We ran optB88-vdW on hexagonal barium manganese oxide BaMnO3 (P63mc) (remark: in its own antiferromagnetic order) and found that its net magnetic moment μ is 0.00 μ_B/atom.
We ran DFT (PBE) on rock-salt MgS and found that its C33 is 139 GPa, its C44 is 54.0 GPa and its C66 is 54.0 GPa.